SrPbTi$_2$O$_6$ [P4mm, #99] | GGA-PBEsol | lowest optical phonon at the zone centre (negative if imaginary): 19.13 cm⁻¹ | mean electronic relative permittivity: 6.817 | long-wavelength refractive index (mean over directions): 2.611 | birefringence (extraordinary less ordinary index): -0.118 [experiment: Pb0.5Sr0.5TiO3 (alloy): refractive index = 2.27 (film, at 532 nm)]